{"formula": "orthorhombic CaZn", "sg": "No. 63", "xc": "r2SCAN meta-GGA", "width of the hyperbolic range of photon energy [eV]": 0.00, "chroma C*": 5, "lightness L*": 88, "redness a*": 0.00, "yellowness b*": 5, "least plasma energy over polarisations [eV]": 3.72}
{"formula": "rhombohedral Ta5AlC4", "sg": "No. 166", "xc": "r2SCAN meta-GGA", "width of the hyperbolic range of photon energy [eV]": 0.00, "chroma C*": 7, "lightness L*": 78, "redness a*": 4, "yellowness b*": 6, "least plasma energy over polarisations [eV]": 3.23}
{"formula": "CaPb", "sg": "P4/mmm", "xc": "r2SCAN meta-GGA", "width of the hyperbolic range of photon energy [eV]": 0.06, "chroma C*": 28, "lightness L*": 83, "redness a*": 2, "yellowness b*": 27, "least plasma energy over polarisations [eV]": 3.31}
{"formula": "tetragonal CaGaN", "sg": "No. 129", "xc": "r2SCAN meta-GGA", "width of the hyperbolic range of photon energy [eV]": 0.70, "chroma C*": 18, "lightness L*": 64, "redness a*": 12, "yellowness b*": 13, "least plasma energy over polarisations [eV]": 1.92}
{"formula": "YCo3B2", "sg": "P6/mmm", "xc": "r2SCAN meta-GGA", "width of the hyperbolic range of photon energy [eV]": 0.00, "chroma C*": 5, "lightness L*": 77, "redness a*": 0.00, "yellowness b*": 5, "least plasma energy over polarisations [eV]": 1.91}
{"formula": "CsCl-type YZn", "xc": "r2SCAN meta-GGA", "width of the hyperbolic range of photon energy [eV]": 0.00, "least plasma energy over polarisations [eV]": 4.45, "plasmonic quality −ε1/ε2 at 532 nm": 0.00}
{"formula": "orthorhombic Cr4AlB4", "sg": "No. 71", "xc": "r2SCAN meta-GGA", "width of the hyperbolic range of photon energy [eV]": 0.03, "chroma C*": 7, "lightness L*": 80, "redness a*": -2, "yellowness b*": 7, "least plasma energy over polarisations [eV]": 1.07}
{"formula": "trigonal Li2SbTe9", "sg": "No. 164", "xc": "r2SCAN+rVV10", "width of the hyperbolic range of photon energy [eV]": 0.00, "chroma C*": 1, "lightness L*": 83, "redness a*": 1, "yellowness b*": 0.00, "least plasma energy over polarisations [eV]": 5.38}
{"formula": "rhombohedral Li3Ge", "sg": "No. 166", "xc": "r2SCAN meta-GGA", "width of the hyperbolic range of photon energy [eV]": 0.00, "chroma C*": 10, "lightness L*": 62, "redness a*": 0.00, "yellowness b*": -10, "least plasma energy over polarisations [eV]": 4.53}
{"formula": "cubic LiMg2Pt", "sg": "No. 225", "xc": "r2SCAN meta-GGA", "width of the hyperbolic range of photon energy [eV]": 0.00, "chroma C*": 11, "lightness L*": 89, "redness a*": -2, "yellowness b*": 10, "least plasma energy over polarisations [eV]": 6.92}
{"formula": "orthorhombic ZrOsSi", "sg": "No. 62", "xc": "r2SCAN meta-GGA", "width of the hyperbolic range of photon energy [eV]": 0.00, "chroma C*": 1, "lightness L*": 75, "redness a*": 1, "yellowness b*": 1, "share of sunlight that a flat surface absorbs [%]": 50}
{"formula": "hexagonal BaPtP", "sg": "No. 187", "xc": "r2SCAN+rVV10", "width of the hyperbolic range of photon energy [eV]": 0.73, "chroma C*": 21, "lightness L*": 80, "redness a*": -7, "yellowness b*": 19, "least plasma energy over polarisations [eV]": 1.15}
{"formula": "tetragonal LiNiN", "sg": "No. 123", "xc": "r2SCAN+rVV10", "width of the hyperbolic range of photon energy [eV]": 0.00, "chroma C*": 5, "lightness L*": 73, "redness a*": 3, "yellowness b*": 3, "least plasma energy over polarisations [eV]": 2.26}
{"formula": "cubic PtCdSn", "sg": "No. 216", "xc": "r2SCAN+rVV10", "width of the hyperbolic range of photon energy [eV]": 0.00, "chroma C*": 37, "lightness L*": 83, "redness a*": 8, "yellowness b*": 36, "least plasma energy over polarisations [eV]": 7.69}
{"formula": "Li2HgIn2", "sg": "I4/mmm", "xc": "r2SCAN+rVV10", "width of the hyperbolic range of photon energy [eV]": 0.00, "chroma C*": 5, "lightness L*": 90, "redness a*": 4, "yellowness b*": -3, "least plasma energy over polarisations [eV]": 5.13}
{"formula": "monoclinic SrSb2SeF", "sg": "No. 11", "xc": "r2SCAN meta-GGA", "width of the hyperbolic range of photon energy [eV]": 0.00, "chroma C*": 0.00, "lightness L*": 78, "redness a*": 0.00, "yellowness b*": 0.00, "least plasma energy over polarisations [eV]": 0.23}